First-principles data

[r2SCAN meta-GGA] InAlAsBi (space group R3m), (11-20)-oriented surface, 11.2 Å film: average distance from each atom to its closest neighbor = 2.566 Å, vertical distance between the film's topmost and bottommost nuclei = 9.604 Å, shortest interatomic distance d_min = 2.411 Å
[GGA-PBE] Zn6SeTe5 (space group C2), (100)-oriented surface, 19.1 Å film (remark: doubtful: it includes the strain energy of another functional's geometry): E_surf = 0.22 J/m²